We ran DFT-r2SCAN on As on Si's site next to Mg on Si's site in 4H-SiC (P63mc) (4H polytype, charge -1, C1 symmetry, local vibrational mode: the 4th highest of 5, mostly of atoms other than the defect's Mg, in a phonon gap) (remark: its lab check passed, but had no case like this; the structure may be metastable in r2SCAN) and found that its harmonic vibrational frequency is 705 cm⁻¹ and its vibrational frequency in the harmonic approximation with magnesium-26 rather than magnesium-24 in the defect center is 703 cm⁻¹.
We ran PBEsol on r2SCAN geometries on vacancy-mediated migration of In in cubic purple plague (#225) (substitutional on the Al site, paired with V_Al) (remark: not checked against measurements) and found that its vacancy–solute binding energy, positive for attraction is 0.17 eV.
We ran harmonic transition-state theory on RPBE//rev-vdW-DF2 on the reaction Ru(CH2CHCHCH2)(PhEt)* → Ru(CH2CHCHCH2)* + PhEt* on Ru(0001) precovered with 7.5 CO per nm² (1.59 nm² cell, PhEt: ethylbenzene) (remark: may be too fast, as any rise to the separated fragments isn't counted) and found that its log10 γ (reaction probability per gas-phase collision with the surface, no blocking by the layer, 300 °C) is -39.1.
When the reaction Ge-Ge + CH3OH → Ge-OCH3 + H-Ge of one molecule with one Ge-Ge bond in GeSe (amorphous) (lowest-lying among such bonds considered) is calculated with r2SCAN+rVV10 (remark: barely checked against measurements; a learned potential made the glass; probably about 0.2 eV too low, to judge by coupled cluster on molecules; a higher saddle may lie on the way), the ETS (vs. free gas + empty glass) is 1.21 eV.
When Mg on Zr's site next to a vacancy of O in monoclinic ZrO2 (P21/c) (charge -1, spin 1/2, on the O site with 3 Zr at a mean 2.09 Å, about C1 symmetry, nucleus: Mg with 6 O at 2.04 to 2.36 Å, part of the defect, 4.22 Å from the atom with the most spin) is calculated with DD-PBE0 on HSE06 geometries (remark: the isotropic part lacks core polarization), the ²⁵Mg Fermi contact term a_iso is -2.59 MHz and the ²⁵Mg axial hyperfine parameter b (A∥ = a + 2b) is -0.36 MHz.
When AlH3(N(CH3)3)* → AlH3* + N(CH3)3* on the Pt(111) surface is calculated with optB88-vdW//rev-vdW-DF2 (remark: this method puts whole depositions too far uphill), the ΔE of reaction with adsorbates at infinite separation is -2.75 eV.
We ran r2SCAN on r2SCAN+rVV10 geometries on a C atom (bonded to 3 H and Hf) of intact adsorbed HfCp2Me2 on hydroxylated monoclinic HfO2(-111), with 2.3 terminal OH and 2.3 bridging OH per nm² (coverage 0.76 per nm²) and found that its atoms-in-molecules (AIM) charge on C in the ground state is -0.40 e, its Bader charge on core-ionised C, counting the hole's positive charge is -1.25 e and its increase in the adsorbate's Bader electron population with the core hole (an overestimate of the charge transfer) is 0.11.
When Se on Si's site next to interstitial N in diamond cubic Si (Fd-3m) (in its lowest form at each charge) is calculated with DFT-HSE06, the lowest diagonal component of the elastic dipole tensor in its principal axes, for charge state +1 and a Fermi level at the valence band edge (positive if it swells the crystal) is 2.8 eV, the elastic dipole tensor, middle principal component, q = +1, EF at VBM, positive if the defect expands the lattice is 4.3 eV and the P_max(q = +1, EF = E_VBM), largest eigenvalue of the elastic dipole tensor (positive = expansion) is 20.3 eV.
When one F atom captured by the V monovacancy in hexagonal vanadium nitride (#187) (F coordinated by 2 V and 4 N) is calculated with DFT-r2SCAN, the nearest F–V separation is 1.85 Å, the nearest F–N separation is 2.15 Å and the off-centre distance of fluorine from the closest ideal vanadium site (vacated) is 1.17 Å.
When an In atom (bonded to 5 O; 2.72 Å from the defect) at interstitial H (charge -1; as a hydroxyl; nearest metals In at 2.3 Å, Zn at 2.3 Å, Zn at 2.6 Å, In at 2.7 Å and In at 2.8 Å) in amorphous In-Ga-Zn oxide (In:Ga:Zn = 3:1:1) is calculated with DFT-r2SCAN (remark: not checked against measurements; a learned potential made the glass; it may ionize in a larger cell; metals trap two of the electrons, and in HSE06 such forms are almost never as stable as charge +1; without the cell's charged background, about 0.2 eV higher per unit of positive charge; with the core hole its sign may differ), the initial-state In 1s core-level binding energy shift relative to the In average in the defect-free film is -0.01 eV and the initial-state ΔBE(In 1s) vs. the same atom without the defect is -0.18 eV.
We ran r2SCAN+rVV10 on r2SCAN geometries on Au interstitial in hydrogenated amorphous silicon carbonitride (a-SiCN:H, 39 at.% H) (Fermi level in the centre of the gap) (remark: not checked against measurements; the glass is a bond-switching model; no lower charge was tried) and found that its stable charge state q is -1 e.
When the gas-phase dissociative ionization e⁻ + SbH2(SMe) → SbH2 + SMe⁺ (rearranged) + 2 e⁻ is calculated with PBE0-D3(BJ)//ωB97X-D3(BJ) (remark: not checked against measurements), the thermodynamic threshold (T = 0 K) is 10.36 eV.
We ran r2SCAN on r2SCAN+rVV10 geometries on a surface O atom (bonded to H and 2 Al; donating an H bond to O; 2.5 Å below the adsorbate-free surface's top heavy atom) beside the adsorbed product of the step O-H* + Si2Cl6 → O-Si(SiCl3)Cl2* + HCl (SiCl3 = trichlorosilyl) on amorphous Al2O3 with 7.2 OH per nm² (coverage 0.90 per nm²) (remark: one small patch, and a learned potential made the glass; the surface is metastable, as it has a lower form; the product may have lower forms) and found that its atoms-in-molecules (AIM) charge on O in the ground state is -1.57 e and its Bader charge on core-ionised O, counting the hole's positive charge is -0.91 e.
We ran DD-r2SCAN on N on B's site in BN (F-43m) (net spin 1 μB at charge +1 and 0 μB at charge 0) (remark: such values missed their lab check) and found that its Franck–Condon energy EFC in final charge state +1, from the ground-state geometry of initial charge state 0 is 1.03 eV, its SHR in charge state +1, from the geometry of charge state 0 is 10, its effective phonon energy ħΩ in charge state +1, along the +1/0 configuration coordinate is 94 meV, its Franck–Condon energy EFC in final charge state 0, from the ground-state geometry of initial charge state +1 is 0.99 eV, its SHR in charge state 0, from the geometry of charge state +1 is 11 and its effective phonon energy ħΩ in charge state 0, along the +1/0 configuration coordinate is 80 meV.
We ran LAK on r2SCAN geometries on an In atom (bonded to 5 O at 2.09 to 2.26 Å) in In-Zn-O in the amorphous phase (In:Zn at. ratio 1:2) (defect-free, melt-quenched sample 7) (remark: such values missed their lab check, which had only other elements; a learned potential made the glass) and found that its C_Q (e²qQ/h) of ¹¹⁵In is -95 MHz.
When Hf0.5Zr0.5O2 (orthorhombic, Pca21, polar) with 6.25% of the anions replaced by S (zero stress, single Hf16Zr16O60S4 SQS cell, homogeneous polarization switching with polar and spacer layers interchanged) is calculated with HSE06 on r2SCAN+rVV10 geometries, the theoretical energy band gap (at the transition state) is 3.87 eV.
When the ZrSSe/SnS2 heterobilayer (ZrSSe on top, ordered Se-Zr-S from the bottom) at the midpoint between the AbC AbC and AbC BcA stackings (atomic planes listed from the bottom, A/B/C for anions, layers strained to share one in-plane unit cell) is calculated with rev-vdW-DF2 (remark: not checked against measurements; sensitive to the choice of valence shells), the energy difference ΔE from the AbC AbC configuration is 27.64 meV per unit cell and the spacing of the atomic planes bounding the van der Waals gap is 3.094 Å.
We ran r2SCAN + Landauer transport on Sc impurity at the bcc Mo Σ9 (114)[1-10] symmetric tilt GB (substitutional (Mo replaced), solute loading 4.75 atoms per nm²) (remark: this method missed its lab check on pure metals' clean boundaries; may not be converged) and found that its RA_doped − RA_clean is 0.124 fΩ m², its specific resistance (resistance × area) is 1.01 fΩ m², its average electron reflection coefficient is 55.5 % and its Landauer conductance per unit area is 0.5470 ×10¹⁵ S/m².
We ran r2SCAN on HSE06 geometries on Al on C's site next to S on C's site in C (Fd-3m) (charge 0, spin 1/2, about Cs symmetry, nucleus: C with 4 C at 1.48 to 1.55 Å, 2.64 Å from the atom with the most spin, mean of 2 alike) and found that its local spin population from Voronoi analysis is 0.023 electrons.
We ran ωB97M-V//r2SCAN+rVV10 on the ligand transfer F* + HBr → Br* + HF, which hands Br to a top In atom (originally bonded to 6 F) on InF3(01-12) (1.17 nm² cell) (remark: r2SCAN+rVV10 missed its lab check on barriers; a more strongly bound state lies off this path) and found that its max_(i<j) (Ej − Ei) along the reaction path, including desorption is 0.53 eV.
When Ti-substituted 2H-WSe2 (P63/mmc, 4.17% of W replaced, N_Ti = 6.7×10²⁰ cm⁻³) (bulk layered compound, periodic impurities in the neutral charge state, lattice vectors from r2SCAN+rVV10 before doping, SOC off) is calculated with TASK on r2SCAN+rVV10 geometries (remark: not checked against measurements; its carriers are neither clearly free nor bound; the valence band edge is ill-defined), the ΔE_VBM (doped − undoped, lowest sublevel, minority spin) is -0.429 eV, the minority-spin spectral weight of the lowest VBM sublevel is 25 %, the energy shift on doping of the second-lowest component of the split valence band maximum in the minority-spin channel is 0.267 eV and the share of the valence-band-edge spectral weight in its second-lowest split component (minority spin) is 74 %.
We ran DFT-r2SCAN on K interstitial near the Si4O5N2–Si(001) interface (0.3 Å into the Si from interface 2, bonded to 1 H + 2 N + 6 O at charge +1, bonded to 1 H + 2 N + 2 O + 2 Si at charge -1, Fermi level at the VBM of Si, against bcc K) (remark: one site in one model; includes a wider rearrangement of the stack; not checked against measurements) and found that its ΔEf, charge state 0 is 2.91 eV and its ΔEf, charge state -1 is 3.75 eV.
We ran HSE06 ΔSCF on r2SCAN geometries on an O atom (neighbours Zn at 2.02 Å (which has 4 O), In at 2.16 Å (5 O), In at 2.16 Å (6 O), In at 2.39 Å (7 O)) in a-In–Ga–Zn–O with cation ratio In:Ga:Zn = 4:1:1 (defect-free, melt-quenched sample 6) (remark: not checked against measurements; a learned potential made the glass) and found that its XPS chemical shift ΔEb of the O 1s level relative to its mean in the defect-free film is -0.29 eV.
We ran r2SCAN+rVV10 on the reaction N(surface) + 3 HF(g) → 3 F(surface) + NH3(g) on GaN(10-10), with one F on each top Ga and one H on each top N, after replacing 1.0 N per nm² by 3 F each (0.99 nm² cell) (remark: not checked against measurements; a rebuilt layer, which a real surface needn't reach) and found that its integral reaction energy at this coverage, averaged from zero coverage is -1.01 eV.